First-principles data

crystal	symmetry	case	method	remark	ballistic Landauer conductance at μ − EF = -0.2 eV [G₀]	ballistic Landauer conductance at μ − EF = -0.1 eV [G₀]	ballistic Landauer conductance at μ − EF = +0.1 eV [G₀]	ballistic Landauer conductance at μ − EF = +0.2 eV [G₀]
nickel silicide (Ni2Si)	Pnma	suspended 0.64 nm diameter [100]-oriented nanowire, 15 atoms per repeat, as Ni10Si5, 300 K, current along the wire	PBEsol on rescaled r2SCAN geometries	not checked against measurements; partly reconstructed from the ideal cut; functionals differ widely on its moments	2.09	1.38	2.68	2.99